Computed values

Q: What does PBEsol on HSE06 geometries give for a defect pair of the vacancy and the F interstitial (V_Si–Fᵢ) in silicon (Si) (charge 0, spin 1/2, about Cs symmetry, nucleus: Si with 4 Si at 2.36 Å, 5.85 Å from the atom with the most spin, mean of 2 alike)?
A: The net spin on the atom (in its Voronoi cell) is 0.018 electrons.

Q: What does r2SCAN on HSE06 geometries give for a defect pair of Mg on the Hf site and an O monovacancy (Mg_Hf–V_O) in monoclinic hafnia (charge -1, spin 1/2, on the O site with 3 Hf at a mean 2.08 Å, about C1 symmetry, nucleus: Hf with 7 O at 2.05 to 2.25 Å, 3.38 Å from the atom with the most spin)?
A: The net spin on the atom (in its Voronoi cell) is 0.008 electrons.